First-principles data

| Compound | Space group | Case | Functional | Remark | Result |
|---|---|---|---|---|---|
| InAl3P4 | P-43m | Mn on In's site, an ordered alloy, with the pure elements as reservoirs | HSE06 | a hybrid suits this metal reservoir poorly; not checked against measurements | energy of defect formation with the Fermi level at the gap centre -0.30 eV; favored charge state for the Fermi level at the gap center -1 e; formation energy in the +1 charge state with the Fermi level at the valence band maximum 0.28 eV; formation energy in the 0 charge state with the Fermi level at the valence band maximum 0.44 eV; formation energy in the -1 charge state with the Fermi level at the valence band maximum 0.91 eV |
| amorphous oxide of In and Zn in the atomic ratio 1:2 | - | O atom (neighbours Zn at 2.04 Å (which has 4 O), In at 2.06 Å (4 O), In at 2.13 Å (4 O); 1.87 Å from the defect) at an O vacancy (charge +2; the missing O was bonded to 4 In; nearest metals In at 2.1 Å, In at 2.2 Å, In at 2.4 Å, In at 2.8 Å and Zn at 3.0 Å) | r2SCAN with a full core hole | such values missed their lab check; a learned potential made the glass; includes a lasting rearrangement of the glass | oxygen K-edge absorption threshold shift ΔE relative to the same atom in the absence of the defect -0.59 eV; O K-edge XAS spectral centroid relative to that of the same atom in the absence of the defect 0.17 eV |
| low-density amorphous InGaZnO4 (5.53 g/cm³) | - | O atom (bonded to 1 In, 1 Ga and 1 Zn; 3.48 Å from the defect) at two interstitial H from a split H2 (charge 0; as one H on metal and a hydroxyl; the metals nearest to either H are Zn at 1.7 Å, Zn at 1.7 Å, Zn at 2.3 Å, Ga at 2.4 Å and Ga at 2.6 Å) | r2SCAN | such values missed their lab check; a learned potential made the glass | ¹⁷O quadrupolar coupling constant C_Q 5.60 MHz; quadrupolar asymmetry parameter ηQ 0.44 |
| monoclinic HfO2 | P21/c | Lu on Hf's site next to Lu on Hf's site, charge -1, spin 1/2, about C1 symmetry, nucleus: Lu with 7 O at 2.15 to 2.32 Å, part of the defect, 2.3 Å from the atom with the most spin | HSE06 | this charge is never the stable one; the isotropic part lacks core polarization | isotropic ¹⁷⁵Lu hyperfine coupling a -29.1 MHz; anisotropic ¹⁷⁵Lu hyperfine constant b (A∥ = a + 2b) -0.80 MHz |
| 180° ferroelectric domain wall lying in the (11-20) plane of wurtzite Zn0.833Be0.167O | - | the armchair inversion boundary, one random arrangement of 240 sites | r2SCAN+rVV10 | - | a-axis lattice constant of the single-domain state 3.132 Å; c-axis lattice constant of the single-domain state 5.058 Å |
| amorphous In-Ga-Zn oxide (In:Ga:Zn = 5:1:6) | - | O atom (bonded to 2 In and 2 Zn; 2.45 Å from the defect) at interstitial H (charge +1; as a hydroxyl; nearest metals Zn at 2.5 Å, Zn at 2.5 Å, Zn at 2.5 Å, Zn at 2.6 Å and Zn at 2.8 Å) | LAK on r2SCAN geometries | such values missed their lab check; a learned potential made the glass; includes a lasting rearrangement of the glass | ¹⁷O quadrupolar coupling constant C_Q -1.83 MHz |
| amorphous oxide of Ga and Zn in the atomic ratio 5:1 | - | Zn atom (bonded to 4 O; 3.91 Å from the defect) at interstitial H (charge -1; as a hydroxyl; nearest metals Ga at 2.4 Å, Ga at 2.5 Å, Ga at 2.6 Å, Ga at 2.6 Å and Ga at 2.9 Å) | r2SCAN | not checked against measurements; a learned potential made the glass; metals trap two of the electrons; includes a lasting rearrangement of the glass; without the cell's charged background, about 0.2 eV higher per unit of positive charge; with the core hole its sign may differ | initial-state ΔBE(Zn 1s) vs. the Zn mean in the defect-free film -0.23 eV; initial-state chemical shift of the Zn 1s XPS binding energy from the same atom's defect-free value -0.15 eV |
| glassy Ga2O3 | - | O atom (bonded to 3 Ga; 2.67 Å from the defect) at interstitial H (charge -1; as H on metal; nearest metals Ga at 1.6 Å, Ga at 1.8 Å, Ga at 2.8 Å, Ga at 2.9 Å and Ga at 3.0 Å) | r2SCAN | not checked against measurements; a learned potential made the glass; usually not the lowest form at this charge; without the cell's charged background, about 0.2 eV higher per unit of positive charge; with the core hole its sign may differ | initial-state ΔBE(O 1s) vs. the O mean in the defect-free film -0.39 eV; initial-state chemical shift of the O 1s XPS binding energy from the same atom's defect-free value -0.21 eV |
| O-vacancy defect near the HfO2(100) (orthorhombic)/Al2O3 (amorphous) interface | - | 4.6 Å into the orthorhombic HfO2 from interface 2, at a site bonded to 3 Hf | r2SCAN | one site in one model; the same calculation in HSE06 missed its lab check | (+2/+1) charge transition level above the VBM of orthorhombic HfO2 2.82 eV; (+1/0) charge transition level above the VBM of orthorhombic HfO2 3.36 eV; (0/-2) charge transition level above the VBM of orthorhombic HfO2 4.47 eV |
| V_O near the Al2O3/GaAs(001) interface (As-terminated GaAs) | - | 4.7 Å into the amorphous Al2O3 from interface 1, the upper As-terminated (001) face of GaAs against Al2O3, at a site bonded to 2 Al | r2SCAN | one site in one model; one charge is only metastable; a lower structure may be missing; the same calculation in HSE06 missed its lab check | Fermi level position above the GaAs VBM where the stable charge state changes between +2 and +1 -0.50 eV; Fermi level position above the GaAs VBM where the stable charge state changes between +2 and 0 -0.83 eV |
| the gas-phase oxidative addition Ru(Me-amd)2(CO) + CH3OH → RuH(Me-amd)2(CH3O)(CO) | - | Me-amd: N,N'-dimethylacetamidinate | ωB97X-D3(BJ) | - | q_Hirshfeld(Ru) in the first reactant 0.47 e; O–H interatomic distance for the bond undergoing reaction in the second reactant 0.96 Å; Mayer bond order in reactant 2 of the O–H bond involved in the reaction 0.98; O Hirshfeld charge (reactant 2) -0.26 e |
| tetragonal (P42/nmc) Hf0.5Zr0.5O2 with La on 12.5% of the cation sites and compensating vacancies on 3.12% of the O sites | - | clamped to the polar phase's (001) plane at -2% biaxial strain, in its own lowest orientation, one quasi-random Hf14Zr14La4O62 cell | HSE06 on r2SCAN+rVV10 geometries | the same calculation in r2SCAN+rVV10 missed its lab check; the tetragonal cell is distorted, and is tetragonal only on average | E_rel (reference: monoclinic film) -25.7 meV per formula unit |
| Br-doped 2H-MoS2 (P63/mmc) with 2.08% of S sites substituted (7.7×10²⁰ cm⁻³) | - | bulk layered crystal, periodic array of neutral dopants, at the undoped r2SCAN+rVV10 lattice, site symmetry 3m, no spin-orbit coupling | HSE06 on r2SCAN+rVV10 geometries | not checked against measurements; another form is close in energy, and other methods may prefer it; unreliable, as the coarse k-mesh may polarize the carriers falsely; its carriers are neither clearly free nor bound | magnetic moment per impurity atom 1 μ_B; Br magnetic moment 0.04 μ_B; spin moment on the atoms adjacent to Br 0.92 μ_B |
| hexagonal GaN | - | complex formed by a Mn atom occupying a Ga lattice site and a B atom occupying a Ga lattice site, charge +1, spin 3/2, about C1 symmetry, nucleus: Ga with 4 N at 1.93 to 2.01 Å, 3.17 Å from the atom with the most spin | r2SCAN on HSE06 geometries | the isotropic part lacks core polarization; in a test radical the isotropic part was over 25% off the all-electron value | ⁶⁹Ga isotropic hyperfine coupling 20.9 MHz; b(⁶⁹Ga) (axial hf term, A∥ = a + 2b) 1.28 MHz |
| alpha-AlF3 | - | O atom occupying a F lattice site, with the pure elements as reservoirs | HSE06 | not checked against measurements | formation energy in the +2 charge state with the Fermi level at the valence band maximum 1.75 eV |
| isolated slab of 10 cation layers cleaved from bulk rutile SnO2 (P42/mnm) along the (001) plane | - | with 1 HF taken up on each face per 23 Å² cell | r2SCAN+rVV10 | not checked against measurements; sensitive to the arrangement of H | cation layer 1–2 spacing (numbering from the higher-E_vac side) 1.491 Å; cation layer 2–3 spacing (numbering from the higher-E_vac side) 1.659 Å; cation layer 3–4 spacing (numbering from the higher-E_vac side) 1.566 Å; cation layer 4–5 spacing (numbering from the higher-E_vac side) 1.624 Å; cation layer 5–6 spacing (numbering from the higher-E_vac side) 1.579 Å; cation layer 6–7 spacing (numbering from the higher-E_vac side) 1.624 Å |
| T-phase (P42/nmc) ZrO2 (101) film with 6 layers of metal ions and vacuum on both sides | - | indexed on a 3.6 × 3.6 × 5.2 Å cell, bare, doped with 1 Ca for Zr and 1 O vacancy per 45 Å² cell, dopants in the outermost cation layer | PBEsol on r2SCAN+rVV10 geometries | not checked against measurements | E_sol(Ca) per Ca, rocksalt CaO absorbed, monoclinic ZrO2 expelled -1.316 eV per Ca; dopant-induced shift in the vacuum-level step ΔE_vac (dopant side minus far side) -0.54 eV |
| θ-Al2O3 | #12 | F atom occupying an O lattice site, on the O site with 3 Al neighbours at a mean 1.79 Å, net spin 1 μB at charge 0 and 0 μB at charge -1, in a metastable form at charge -1 | HSE06 | one charge is never the lowest (negative U); such energies were too low in their lab check | vertical photoionisation energy for electron release from charge state -1 2.64 eV; vertical PL energy, valence band hole captured by the defect at q = -1 3.94 eV |
| reactant complex of the gas-phase protolysis Pt(CH3)2CpF + HF → Pt(CH3)CpF2 + CH4 | - | singlet | ωB97X-D3(BJ) | - | entropy with respect to the infinitely separated reactants (298 K, 1 bar) -132.0 J/(mol K); r_F–H (extra reactant–reactant bond) 1.49 Å; Mayer bond order (MBO) of the additional F–H bond linking the reactants 0.16; sum of Hirshfeld atomic charges Σq over the fragment from reactant 1 0.17 e |
| W(110), with half a layer of O in threefold hollows (2×1) | - | reacted HCOOH (split into CH2O (on W) and O (on W)), coverage 0.88 per nm² | r2SCAN on r2SCAN+rVV10 geometries | other products may be lower | work function of the adsorbate-covered surface 5.21 eV |
| wurtzite AlN | P63mc | Be on Al's site next to Si on Al's site, charge +1, spin 1/2, about Cs symmetry, nucleus: N with 3 Al at 1.89 Å, with the most spin | PBEsol on HSE06 geometries | - | ¹⁴N Fermi contact hyperfine constant 14.9 MHz; ¹⁴N anisotropic hyperfine constant b (A∥ = a + 2b) 27.8 MHz; ¹⁴N quadrupole coupling constant e²qQ/h 4.60 MHz; site spin magnetisation (Voronoi-cell integration) 0.607 electrons |
| initially clean buckled-dimer Si(100)-p(2×2) with 13.5 F atoms added per nm² | - | one impact of a neutral 5 eV F atom, incident along the normal, aimed at a point 0.1 Å from the highest Si atom, on a line that passes 1.30 Å from F 0.8 Å above the top and 1.50 Å from F 0.6 Å above the top, slab at 0 K | r2SCAN molecular dynamics | one trajectory, not a mean | maximum depth d_max of F below the topmost host atom (negative above it) -0.51 Å; closest-approach distance r_min of the projectile to any fluorine atom 1.80 Å; closest-approach distance r_min of the projectile to any silicon atom 1.31 Å |
| bare β-Si3N4(0001) | - | N atom (bonded to 2 C and Ta, and to Si of the surface; N-C 1.49 to 1.50 Å, N-Ta 2.25 Å, N-surface Si 1.87 Å) of intact adsorbed Ta(NMe2)5, coverage 0.67 per nm² | r2SCAN ΔSCF on r2SCAN+rVV10 geometries | its lab check passed, but had no case like this; the surface is metastable, as it has a lower form; at best metastable, as a reacted form is lower | N 1s binding energy (referenced to the vacuum level of the adsorbate-free surface, calibrated to one measured line) 405.38 eV; binding energy offset of the nitrogen 1s photoemission peak from the substrate's own peak 2.74 eV; initial-state N 1s chemical shift referenced to the substrate signal 2.70 eV; final-state contribution to the N 1s core-level shift relative to the substrate peak 0.04 eV |
| the aqueous cleavage of the Ge-Ge bond of Ge(GeH3)2(OH)-GeH3 (a cluster model of germanium) by OH⁻ with N(CH3)4⁺ | - | 3 further explicit waters, etchant at 1 mol/L, its parts already together, direct path with no adduct | LC-ωPBE-D3(BJ)/SMD//B3LYP-D4 | this method missed its lab check; no saddle was found, so a constrained structure stands in for it | free energy of TS1 (forming Ge-O, breaking Ge-Ge) relative to isolated reactants at 25 °C 82.1 kJ/mol |